Simulation summary

HfTaC2 (R-3m) was studied in isotropic Eliashberg theory in r²SCAN, where its Tc obtained from the isotropic Eliashberg equations with the r²SCAN functional equals 3.6 K. Ti6N5 (C2/m, #12) was studied in isotropic Eliashberg theory in r²SCAN, where its Tc obtained from the isotropic Eliashberg equations with the r²SCAN functional equals 3.1 K. Ti2AsTe2 (R-3m, #166) was studied in isotropic Eliashberg theory in r²SCAN, where its Tc obtained from the isotropic Eliashberg equations with the r²SCAN functional equals 0.0 K. Within isotropic Eliashberg theory in r²SCAN, V2AlC MAX phase (P63/mmc) is found to have a Tc obtained from the isotropic Eliashberg equations with the r²SCAN functional of 0.2 K. ZrNbC2 (R-3m, #166) was studied in isotropic Eliashberg theory in r²SCAN, where its Tc obtained from the isotropic Eliashberg equations with the r²SCAN functional equals 6.6 K.